Calculated properties

DFT-PBEsol predicts that a sheet of Hf4ZrSe10 (+0.75% biaxial strain in its plane) has a computed band-gap energy of 0.49 eV. MS0 gives Al₃CoIrNiZr₃ [P6̄, No. 174] (+2.4% (0001) biaxial strain) a computed band-gap energy of 0.00 eV. DFT-HSE06 predicts that PrRuSi [P4/nmm, No. 129] has a computed band-gap energy of 0.00 eV. B3PW91 predicts that Cs3RhF6 [C2/m] (+2% uniaxial strain along [010], other dimensions held) has a computed band-gap energy of 4.76 eV. optB86b-vdW gives antimony triiodide (SbI₃) [C2/m, No. 12] a computed band-gap energy of 1.88 eV. In the lab, SbI3 (R-3) shows a band gap of 2.2 eV. WC predicts that TaPt3 [Pm-3m] (+1% biaxial strain in the (110) plane) has a computed band-gap energy of 0.00 eV. DFT-PBEsol predicts that S₄Sb₃ [P6₃/m, No. 176] has a computed band-gap energy of 0.00 eV. OFR2 gives ordered V₃W₀.₅Mo₀.₅ [P4/mmm, No. 123] a computed band-gap energy of 0.00 eV. SCAN gives Au₅F₈In [R3̄m, No. 166] a computed band-gap energy of 0.00 eV. PBE0@PBE predicts that GaP [R-3m] (+3% shear strain between [11-20] and [1-100]) has a computed band-gap energy of 1.90 eV. In the lab, unstrained GaP (zincblende, F-43m) shows a band gap of 2.2 eV (300 K). DFT-HSE06 gives Bi₂LaNi [P4/nmm, No. 129] (using the LaNiSb₂ cell parameters) a computed band-gap energy of 0.00 eV. rev-vdW-DF2 gives O₄SeTe [Pmmn, No. 59] a computed band-gap energy of 2.26 eV.